Simulation summary

PBEsol gives MnAl$_{2}$TiO$_{6}$ (R3) a formation energy of -2.8 eV/atom.